Formula, Symmetry, System, Theory, Remark, Result
TaZr2Se5Te, P1, "neutral Ta_i, 36-atom simulation cell", rev-vdW-DF2, -, density of states within about 0.4 eV of the Fermi energy 0.438 states/eV per atom
TiTaCo2Al4, P4mm, "Hf substituting for Ta, 1 in 4", r2SCAN, -, density of states within about 0.4 eV of the Fermi energy 0.634 states/eV per atom
Nb10Si6C, P-31m, "neutral Si_Nb (site 1 of 3), 34-atom simulation cell", HSE06, -, density of states within about 0.4 eV of the Fermi energy 0.361 states/eV per atom
Al2Au2Sr, P4/nmm, "neutral V_Sr, 40-atom simulation cell", OFR2, -, density of states within about 0.4 eV of the Fermi energy 0.487 states/eV per atom
InSc3N2, P6_3/mmc, "As_N, sublattice concentration 1/12", r2SCAN, doubtful, density of states within about 0.4 eV of the Fermi energy 0.328 states/eV per atom
Ga2Nb5Sb, I4/mcm, "neutral C_i, 32-atom simulation cell", PBEsol, -, density of states within about 0.4 eV of the Fermi energy 0.397 states/eV per atom
ZnAu2Mg4, R-3m, "Sn_Zn, sublattice concentration 1/7", rev-vdW-DF2, -, density of states within about 0.4 eV of the Fermi energy 0.312 states/eV per atom
SnIn2AgAuCu, Pmm2, -, r2SCAN+SOC, -, density of states within about 0.4 eV of the Fermi energy 0.341 states/eV per atom
HfZrTaSe6, P3m1, "Te substituting for Se (site 2 of 6), 1 in 24", HSE06+D3(BJ), -, density of states within about 0.4 eV of the Fermi energy 0.226 states/eV per atom
Ce2S3, Pnma, -, r2SCAN, -, density of states within about 0.4 eV of the Fermi energy 0.583 states/eV per atom; near-E_F spin polarization 87.05 %; largest on-site spin moment 0.923 Bohr magnetons
IrMnCaO4, P2/m, -, vdW-DF-cx, -, density of states within about 0.4 eV of the Fermi energy 0.267 states/eV per atom; near-E_F spin polarization 83.48 %; largest on-site spin moment 3.571 Bohr magnetons
melanothallite (Cu2OCl2), -, "P_O, sublattice concentration 1/6", r2SCAN, -, density of states within about 0.4 eV of the Fermi energy 0.551 states/eV per atom
Co9Ir, P-6m2, -, HSE06, doubtful: the cell isn't fully relaxed, density of states within about 0.4 eV of the Fermi energy 0.327 states/eV per atom; near-E_F spin polarization -14.03 %; largest on-site spin moment 2.230 Bohr magnetons
Rh4VMg3, R-3m, "Au_Rh (next to 7 Mg, 6 Rh and 1 V), sublattice concentration 1/16", rev-vdW-DF2, -, density of states within about 0.4 eV of the Fermi energy 0.501 states/eV per atom
L12 TiAl3, Pm-3m, "W substituting for Ti, 25% W", HSE06, -, density of states within about 0.4 eV of the Fermi energy 0.486 states/eV per atom
Al4GaAg3La2, P-4m2, "neutral V_Al (site 3 of 3), 30-atom simulation cell", SCAN+rVV10, -, density of states within about 0.4 eV of the Fermi energy 0.517 states/eV per atom
Ti2WNi, P4/mmm, "neutral Ni-on-Ti antisite, 32-atom cell", r2SCAN, -, density of states within about 0.4 eV of the Fermi energy 0.933 states/eV per atom
Al9Cu4Pt2, R3, "Pb_Pt (site 2 of 2), sublattice concentration 1/4", HSE12s, -, density of states within about 0.4 eV of the Fermi energy 0.239 states/eV per atom
In6Ag3Ba2, P-62m, -, PBEsol, -, density of states within about 0.4 eV of the Fermi energy 0.488 states/eV per atom
H-phase AlTi2C, -, -, AM05, -, density of states within about 0.4 eV of the Fermi energy 0.391 states/eV per atom
Rh2SrSiGe, I4mm, "neutral V_Rh, 25-atom simulation cell", OFR2, -, density of states within about 0.4 eV of the Fermi energy 0.361 states/eV per atom
Al3NiPt2, R3m, "Ga_Al (site 1 of 3), sublattice concentration 1/12", PBEsol, -, density of states within about 0.4 eV of the Fermi energy 0.508 states/eV per atom
CaLa2InO, P4/mmm, -, r2SCAN, -, density of states within about 0.4 eV of the Fermi energy 0.546 states/eV per atom
La2BaSe3, P-3m1, "Cl_Se (next to 3 Ba and 3 La), sublattice concentration 1/12", HSE06, -, density of states within about 0.4 eV of the Fermi energy 0.377 states/eV per atom